{"formula": "Mg₃Zn₅O₈", "sg": "Pm, no. 6", "case": "+1% uniaxial strain parallel to [001]", "xc": "rigid-ion Morse (force field)", "average volume per atom [A^3/atom]": 11.8}
{"formula": "ScPb2TaS6", "sg": "Fm-3m", "xc": "PET-OMAD-S (machine-learned potential)", "average volume per atom [A^3/atom]": 22.6}